DFT results

* GaSe, 2D sheet: DFT (PBEsol) calculated smallest direct gap 2.212 eV
* cuprite (Cu₂O), -1.5% (001) biaxial strain: TASK calculated smallest direct gap 0.960 eV [measured: unstrained Cu2O (Pn-3m): band gap = 2.1 eV (direct)]
* H₂ZnO₂, 2D sheet, biaxial in-plane strain ε = +1%: DFT (PBE) calculated smallest direct gap 2.305 eV
* ZnSiN₂ in P3m1, trigonal, (0001) plane strained biaxially by +2.25%, remaining dimensions unchanged: PBE0@PBE calculated smallest direct gap 2.516 eV
* hexagonal Na3Sb in P63/mmc, +1.5% biaxial strain in the (0001) plane: GW (G0W0@PBE) calculated smallest direct gap 0.987 eV [measured: Na3Sb (hexagonal, Na3As type, P63/mmc): band gap = 1.1 eV (n-type)]
* PtCdH₆ in R3̄, rhombohedral, at 3 gigapascals: HSE06@PBE calculated smallest direct gap 3.146 eV
* Pb2ZrHfO6 in P4mm, on the lattice of Pb2ZrTiO6: DFT (r2SCAN) calculated smallest direct gap 3.277 eV
* AlScO₃ in Cm, monoclinic: DFT (PBEsol) calculated smallest direct gap 4.403 eV
* Sb₂S₃ in R3̄m, rhombohedral, +0.75% (0001) biaxial strain: hybrid DFT (HSE06) calculated smallest direct gap 0.541 eV [measured: unstrained Sb2S3 (Pnma): smallest direct gap = 1.72 eV (single crystal, direct, optical absorption)]
* GaLiCs₂H₄F₂ in C2/m, monoclinic: HSE06@PBE calculated smallest direct gap 3.603 eV
* MoSeTe in P-6m2, +2.25% uniaxial strain along [1-100], other dimensions held: optB88-vdW calculated smallest direct gap 0.277 eV
* HfZr2TiSe8 in P2/m, +1% biaxial strain in the (100) plane, other dimensions held: r2SCAN+D3(BJ) calculated smallest direct gap 0.441 eV
* Na5AgTe3 in P-62m: HSE06@PBE calculated smallest direct gap 1.381 eV
* diamond-cubic Ge: DFT (r2SCAN) calculated smallest direct gap 0.322 eV
* antifluorite K2Se in Fm-3m: GW (G0W0@PBE) calculated smallest direct gap 3.825 eV
* rutile GeO2 in P42/mnm, +2.25% biaxial strain in the (001) plane: hybrid DFT (HSE06) calculated smallest direct gap 2.569 eV [measured: unstrained GeO2 (rutile, P42/mnm): band gap = 4.68 eV]